amorphous Hf59Al41 oxynitride with 49% N
functional: r2SCAN+rVV10
remark: a learned potential made the glass
Cahill–Pohl κ_min at 300 K: 1.1 W/(m·K)
high-temperature minimum thermal conductivity (Cahill model): 1.2 W/(m·K)
longitudinal speed of sound: 5.66 km s⁻¹
transverse sound velocity v_t: 3.01 km s⁻¹